Computed values

We ran HISS on an O vacancy with added H near the interface of GeO2 on Ge(001) (0.4 Å into the amorphous GeO2 from interface 1) (remark: one site in one model; a metastable level in HSE06; the passivant doesn't stay bonded at the defect; the same calculation in HSE06 missed its lab check) and found that its transition level above valence band of Ge (+1/0) is 0.89 eV and its transition level above valence band of Ge (0/-1) is 0.37 eV.